According to ωB97M-V//ωB97X-D3(BJ), the gas-phase dissociation Ga(iPr)2⁺ → Ga(iPr)⁺ + iPr (remark: not checked against measurements) has a dissociation energy at 0 K of 2.41 eV.
According to RPBE-D3//r2SCAN+rVV10, HBr adsorbate on a clean In0.5Ga0.5As(110) substrate (coverage 0.69 per nm², intact) (remark: the same calculation in r2SCAN+rVV10 missed its lab check; the alloy is an ordered stand-in; at best metastable, as a reacted form is lower in r2SCAN+rVV10) has an adsorption energy (negative if bound) of -0.31 eV.